Computed values

clean Cu(111), ordered monolayer of the phosphonic acid C4H11O3P (R-PO(OH)2 → RPO3H* + ½ H2, R = butyl), 3.64 molecules per nm², 1 per cell; rev-vdW-DF2; number of gauche defects in the tails: 0 per cell; average number of bonds formed with the substrate: 3 per molecule; average distance from the adsorbate's O to the surface Cu atoms it is bonded to: 2.16 Å
bare anatase TiO2(101), ordered monolayer of the amine C10H6F17N (R-NH2 → RNH2*, R = 1H,1H,2H,2H-perfluorodecyl), 3.45 molecules per nm², 2 per cell; rev-vdW-DF2; number of gauche defects in the tails: 0 per cell; average number of bonds formed with the substrate: 1 per molecule; average distance from the adsorbate's N to the surface Ti atoms it is bonded to: 2.31 Å